Calculated properties

compound, symmetry, case, method, remark, result
Cs4Cu3Ag, Pmm2, -, PET-OMat-S (machine-learned potential), -, atomic volume 41.0 A^3/atom
TiAg, Pmma, "+2.4% biaxial strain in the (010) plane, other dimensions held", LDA+SOC, -, computed band gap 0.00 eV
diarsenic triselenide, "P-3m1, no. 164", "(0001) biaxial strain, ε_∥ = +2.4%, ε_⊥ = 0", optB86b-vdW, -, lowest q = 0 optical phonon frequency ν_opt (minus sign if imaginary) 41.09 1/cm
zirconium(IV) oxide, "P42/nmc, no. 137", strained +4.5% in shear between [100] and [001], rigid-ion Morse (force field), doubtful, total energy per atom referenced to zero strain 7.726 meV atom⁻¹; shear stress 4.983 GPa
Rh3Pt, Pm-3m, -, HISS, -, computed band gap 0.00 eV
CsYTlInI6, "R3, no. 146", -, HSE06, doubtful: it includes the strain energy of another functional's geometry, enthalpy of mixing ΔH_mix from the R3 end members CsYTl2I6 and CsYIn2I6 -0.422 meV atom⁻¹
TaW5Mo2, "I4/mmm, no. 139", -, EAM (force field), without LO-TO splitting, highest-frequency Γ mode without LO–TO splitting 265 1/cm
ZrSnO4, "I41/amd, no. 141", -, HSE06, -, computed minimum direct energy gap 4.468 eV
LaFeCo2, R-3m, -, HSE06, -, formation energy per atom -0.04 eV per atom
Sc3Sb, "Pm-3n, no. 223", -, HSE06, -, lowest q = 0 optical phonon frequency ν_opt (minus sign if imaginary) 87.45 1/cm
Ba2IrH5, "I4mm, no. 107", -, PET-OMAD-S (machine-learned potential), without LO-TO splitting, highest-frequency Γ mode without LO–TO splitting 1871 1/cm
PbZn2SeTe2, "Cm, no. 8", with the lattice vectors of PbCd2SeTe2, r²SCAN, -, average nearest-neighbor distance 2.723 Å; average distance from the Zn site to its 4 nearest neighbors 2.726 Å